First-principles data

| crystal | symmetry | case | method | computed band gap [eV] |
|---|---|---|---|---|
| Be2SeTe (1 1 0) surface | #122 | 9.5 Å slab | DFT-PBEsol | 1.70 |